| Compound | Space group | System | Method | Remark | Result |
|---|---|---|---|---|---|
| GaTe (gallium telluride) | - | 2D sheet, ε_biax = -1% in plane | PBEsol | - | elastic strain energy 1.981 meV atom⁻¹; mean in-plane 2D stress (positive = tensile) -0.801 N/m |
| L12 Pd3Au | - | - | EAM (force field) | without LO-TO splitting | highest phonon wavenumber at q = 0 (without LO–TO splitting) 190 cm⁻¹ |
| TiS2 (titanium disulfide) | - | 2D sheet | r2SCAN+SOC | without LO-TO splitting | highest phonon wavenumber at q = 0 (without LO–TO splitting) 392 cm⁻¹ |
| Y2CoAlO6 | Pmm2 | on the lattice of Bi2CoAlO6 | r2SCAN+rVV10 | - | magnetic moment per atom 0.4 μ_B/atom |